Calculated properties

Q: What does PBEsol ΔSCF on r2SCAN+rVV10 geometries give for a Cl atom (bonded to Si, and to Ru of the surface) of intact adsorbed SiCl4 on 0.25 ML O(hcp)/Ru(0001)-(2×2) (coverage 0.99 per nm²) (remark: not checked against measurements; at best metastable, as a reacted form is lower)?
A: The core-level Cl 2p3/2 binding-energy shift (relative to Cl bonded to Si in gaseous SiCl4, after adding the adsorbate-free surface's work function) is -1.26 eV.

Task: estimate the r2SCAN ΔSCF on r2SCAN+rVV10 geometries result for a Cl atom (in Cl5W; bonded to W) of reacted WCl6 (split into Cl5W (on Ir) and Cl (on Ir)) on bare (111)-oriented iridium surface (coverage 0.98 per nm²) (remark: not checked against measurements; other products may be lower; a charge-transfer final state, so the main line may lie higher).
Answer: core-level Cl 2p3/2 binding-energy shift (relative to Cl bonded to W in gaseous WCl6, after adding the adsorbate-free surface's work function) -2.47 eV and final-state (screening) part of the Cl 2p3/2 shift (relative to Cl bonded to W in gaseous WCl6, after adding the adsorbate-free surface's work function) -1.83 eV